DFT results

KLiSO<sub>4</sub> (space group Pna2<sub>1</sub>), compare: mixture / RPBE against the same mixture relaxed again / RPBE formation energy with respect to the mixture of competing phases: -8 meV/atom